Computed values

We ran RPBE on grain boundary diffusion of Al along the Σ3(112)[11̄0] symmetric tilt boundary of fcc Ir (remark: the same calculation in r2SCAN missed its lab check) and found that its ΔE for moving the solute from its most stable bulk Ir site to the segregation site (negative = downhill) is -0.09 eV.